DFT results

According to vdW-DF-cx, the W-Ru-Ir compound WRuIr2 in #123 has a N(E) within ~0.2 eV of E_F of 0.510 states/eV per atom and an avg. Fermi velocity v_F of 5.441 10⁵ m/s.